Calculated properties

| Crystal | Space group | System | Functional | Remark | Result | measured |
|---|---|---|---|---|---|---|
| HfTe4Ti | No. 65 | - | r2SCAN | - | formation energy per atom -0.76 eV atom⁻¹ | - |
| BaZnO2 | P3121 | +1.5% biaxial strain in the (0001) plane, other dimensions held | revPBE+D3 | - | theoretical energy gap 2.43 eV | - |
| HfMo3N4 | No. 164 | - | r²SCAN+SOC | doubtful: it includes the strain energy of another functional's geometry | formation energy per atom -0.70 eV atom⁻¹ | - |
| CCrMo3N3 | No. 6 | under 3 GPa | PBEsol | - | theoretical energy gap 0.00 eV | - |
| Br2Ni | No. 136 | constrained to the CrBr2 lattice | rev-vdW-DF2 | - | theoretical energy gap 0.00 eV | unstrained Br2Ni (phase not stated): band gap = 3.5 eV (charge-transfer gap) |
| Ca2Ge4HfMg2Sc | No. 38 | (001) in-plane biaxial strain of +1.6% | PBEsol+SOC | - | electronic density of states near the Fermi level (within about 0.2 eV) 0.362 states/eV per atom | - |
| L12 Ni3Ge | Pm-3m | - | PBE+D2 | doubtful | electronic density of states near the Fermi level (within about 0.2 eV) 0.471 states/eV per atom | - |
| Mn2Te4Zn | No. 227 | biaxially strained by +1.5% in the (111) plane, cell otherwise fixed | PBE | - | average nearest-neighbour interatomic distance 2.727 angstrom; shortest center-to-vertex distance in the Zn coordination polyhedron 2.693 angstrom; maximum first-shell Zn–neighbour separation r_max 2.702 angstrom | - |
| O2P2Pb2Zn3 | No. 139 | uniaxial strain ε = -1.2% along [100] | PET-OMat-S+D3(BJ) (machine-learned potential) | - | energy relative to the unstrained structure 0.767 meV per atom; longitudinal stress in uniaxial tension (+) or compression (−) -1.260 GPa | - |
| La3O6Sc | No. 146 | - | HSE06 | - | theoretical min. direct gap 5.886 eV | - |
| epsilon-InSe | P-6m2 | - | PET-OMAD-S+D3(BJ) (machine-learned potential) | - | elastic stiffness coefficient c44 14.93 GPa | - |
| Al2GaSb5Sc2 | No. 8 | - | PBEsol | - | cell parameter a 7.570 angstrom; unit cell dimension b 23.04 angstrom; unit-cell parameter c 4.380 angstrom; density 4.383 g/cm^3; average nearest-neighbour interatomic distance 2.693 angstrom | - |
| B2NP | No. 25 | under 1 GPa | SevenNet-0+D3(BJ) (machine-learned potential) | doubtful: it relaxed to a cell whose proportions differ from the given one's by over 8% | V/N 12.1 A^3/atom | - |
| Ca3HgO4 | P4/mmm | - | PBEsol | - | elastic stiffness coefficient c33 207.0 GPa; elastic stiffness coefficient c44 57.96 GPa; Voigt-Reuss-Hill Poisson ratio ν_VRH 0.280; polycrystalline P-wave velocity 5.851 km s⁻¹; aggregate shear-wave velocity V_S 3.234 km s⁻¹; Debye characteristic temperature from elastic data 448.4 K | - |
| Rb3ScCl6 | Fm-3m | - | BLYP | doubtful | hole eff. mass (directional harmonic avg.) 2.829 m_e | - |
| H6HgPb2 | No. 139 | - | r2SCAN | - | V/N 12.6 A^3/atom | - |